vdW-DF3-opt2 gives BiYO4 (C2/c) a hole mass (harmonic mean over directions) of 3.491 m_e. LDA gives RbCsAs3 (Fmmm) (remark: doubtful: the gap is so narrow that the bands may be inverted) a hole mass (harmonic mean over directions) of 0.404 m_e. rev-vdW-DF2 gives a two-dimensional (2D) nanosheet of GeP (germanium phosphide) (P-3m1) (2 layers) a hole mass (harmonic mean over directions) of 1.146 m_e. r2SCAN+D3(BJ)-ATM predicts that a two-dimensional (2D) nanosheet of Bi2Sb4Se3Te6 (Cm) (2 layers) has a hole mass (harmonic mean over directions) of 0.457 m_e. AM05 gives PbCdSTe (R3m) (remark: doubtful: the gap is so narrow that the bands may be inverted) a hole mass (harmonic mean over directions) of 0.443 m_e. HSE06+D3 gives Ca6SO2Cl6 (P-31m) a hole mass (harmonic mean over directions) of 1.672 m_e and an energy of mixing from Ca2SCl2 and Ca2OCl2 in the P-3m1 structure of 35.75 meV/atom. PBEsol predicts that PdRbCsH4 (I-4m2) has a hole mass (harmonic mean over directions) of 6.412 m_e, a shear modulus (Hill average) of 5.53 GPa, a Young's modulus (Hill average) of 14.56 GPa, a highest zone-centre vibration of the computed cell of 1859 cm⁻¹, an energy of mixing from Rb2PdH4 and Cs2PdH4 in the I4/mmm structure of 5.724 meV/atom and a Poisson's ratio (Hill average) of 0.317. r2SCAN predicts that Cu2ZnI4 (I-42m) has a hole mass (harmonic mean over directions) of 0.698 m_e. rVV10 gives TaInOBr4 (C2) a hole mass (harmonic mean over directions) of 0.474 m_e, a shear modulus (Hill average) of 15.73 GPa, a Young's modulus (Hill average) of 39.40 GPa and a Poisson's ratio (Hill average) of 0.253. r2SCAN predicts that Ba3SrCu4O6 (P1) (remark: doubtful) has a hole mass (harmonic mean over directions) of 4.561 m_e. r2SCAN-L gives a two-dimensional (2D) nanosheet of MoWSe2Te2 (Cm) (2 layers) a hole mass (harmonic mean over directions) of 0.572 m_e. rVV10 predicts that a two-dimensional (2D) nanosheet of Y2CI2 (R-3m) (1 layer) has a hole mass (harmonic mean over directions) of 0.349 m_e.